Simulation summary

Crystal & System & Functional & Largest displacement in the slab (as the SiCl comes clear) [Å] \\
\hline
Si0.5Ge0.5(100)-(2×1), with one Cl on each dimer atom & recoil ejection of SiCl from the surface, kick 25° from the outward normal at a random open azimuth to the group SiCl as a whole, which has 3 Si-Ge bonds to the surface and whose Si lies 2.03 Å below the highest atom, 1.22 nm² cell at 0 K, one trajectory after a recoil of 7.851 eV & r2SCAN molecular dynamics & 0.55 \\